Simulation summary

* 2H-carborundum (P63mc), B4-type starting model: PET-OMAD-S (machine-learned potential) energy relative to the R3m structure 4.44 meV/atom